Calculated properties

tetragonal KBaSc2O6 [P4/mmm, No. 123] | DFT (PBEsol) | calculated density: 4.240 g/cm3 | mean distance to the closest neighbouring atom: 2.227 Å | a: 4.133 Å | c-axis length: 8.307 Å | average nearest-neighbor distance at the 6-coordinate Sc site: 2.075 Å